DFT results

## titanite-type CaGe₂O₅ in C2/c, no. 15
Boltzmann transport at a constant relaxation time (r²SCAN's bands fitted to HSE06's, with spin-orbit coupling) results
peak σS² along the most favorable axis relative to σS² along the least favorable axis at equal n-type doping (600 K): 1.1
p-type PF_best/PF_worst at 600 K and the optimal doping for the best axis: 5.8
complexity factor N_v*K* for p-type doping of 10²¹ carriers/cm³ at 600 K: 1.1